First-principles data

MS-PBEl predicts that Au substituting for Ta (site 1 of 2) in 4Hb-TaSe2 (space group P63/mmc) (6.25% Au) (remark: doubtful: the cells may differ in a second way, such as a distortion that only some of them made, so their differences needn't come from the stated change) has a density of electronic states g(E) within roughly 0.4 eV on either side of the Fermi level of 0.529 states/eV per atom.
AM05 predicts that a neutral Rh vacancy in RuRhAl2 (space group Fm-3m) (32-atom cell) has a density of electronic states g(E) within roughly 0.4 eV on either side of the Fermi level of 0.396 states/eV per atom.
HSE06 gives a neutral missing Cu atom (V_Cu) in tetragonal CuRh3Sc4 (space group P4/mmm, #123) (simulation box of 32 atoms) a density of electronic states g(E) within roughly 0.4 eV on either side of the Fermi level of 0.377 states/eV per atom.
PBEsol predicts that O replacing N (O_N) (site 5 of 6) in trigonal TaZr2Hf3N6 (space group P3m1, #156) (substituted fraction x = 1/24) has a density of electronic states g(E) within roughly 0.4 eV on either side of the Fermi level of 0.288 states/eV per atom.